1. NiSiZn2 (I4/mmm, no. 139): HSE06 minimum optical phonon frequency ω_min at the Γ point (imaginary modes negative) 110.9 cm-1
2. Mg2Y2LuIn (P-3m1), +1.5% biaxial strain in the (0001) plane, other dimensions held: PET-OMAD-S (machine-learned potential) minimum optical phonon frequency ω_min at the Γ point (imaginary modes negative) 65.16 cm-1
3. Ni2Ti (Fd-3m, no. 227), +1.6% uniaxial strain along [001], other dimensions held: r2SCAN minimum optical phonon frequency ω_min at the Γ point (imaginary modes negative) -30.19 cm-1
4. Cd3Se2Te3Zn2 (Imm2, no. 44): HSE06 minimum optical phonon frequency ω_min at the Γ point (imaginary modes negative) 31.23 cm-1
5. Ca3PbS6Sn2 (C2/m, no. 12): SevenNet-0 (machine-learned potential) minimum optical phonon frequency ω_min at the Γ point (imaginary modes negative) -76.34 cm-1
6. In2SSe2 (Cm): PBEsol minimum optical phonon frequency ω_min at the Γ point (imaginary modes negative) 22.18 cm-1
7. BiMoN3 (Cmcm, no. 63), -3% biaxial strain in the (001) plane, other dimensions held: r2SCAN minimum optical phonon frequency ω_min at the Γ point (imaginary modes negative) 50.04 cm-1
8. BaCuMg (P-6m2, no. 187): PBEsol minimum optical phonon frequency ω_min at the Γ point (imaginary modes negative) 71.79 cm-1
9. GaAl2P2As (P3m1), at 1 GPa: PBEsol minimum optical phonon frequency ω_min at the Γ point (imaginary modes negative) 65.34 cm-1, directionally averaged lattice thermal conductivity κL at 300 K 38.86 W m-1 K-1, phonon thermal conductivity perpendicular to the c-axis at 300 K 43.14 W m-1 K-1, lattice contribution to the c-axis thermal conductivity at 300 K 30.31 W m-1 K-1, orientation-averaged phonon thermal conductivity at 300 K for isotopically pure material 39.41 W m-1 K-1
10. N3NbTi2 (I4/mmm, no. 139): PET-OMAD-S (machine-learned potential) minimum optical phonon frequency ω_min at the Γ point (imaginary modes negative) -113.6 cm-1
11. CaPtSe6 (P-1, no. 2), on the lattice of BaPtSe6: PBEsol minimum optical phonon frequency ω_min at the Γ point (imaginary modes negative) -44.51 cm-1
12. AlMg3Sc4 (P4/mmm, no. 123): MACE-MPA-0 (machine-learned potential) minimum optical phonon frequency ω_min at the Γ point (imaginary modes negative) 93.42 cm-1
13. C3Ge2Si3 (P3m1, no. 156), +4.5% shear strain between [11-20] and [1-100]: GFN1-xTB (tight binding) minimum optical phonon frequency ω_min at the Γ point (imaginary modes negative) 56.96 cm-1
14. Pd2Ta (Immm, no. 71), -2.25% biaxial strain in the (100) plane, other dimensions held: SevenNet-l3i5 (machine-learned potential) minimum optical phonon frequency ω_min at the Γ point (imaginary modes negative) 109.2 cm-1
15. CrSi2 (chromium disilicide) (Fddd, no. 70), +3% biaxial strain in the (001) plane: r2SCAN minimum optical phonon frequency ω_min at the Γ point (imaginary modes negative) 175.4 cm-1
16. CdHg3STe3 (Amm2, no. 38), +0.8% biaxial strain in the (001) plane: r2SCAN minimum optical phonon frequency ω_min at the Γ point (imaginary modes negative) 13.57 cm-1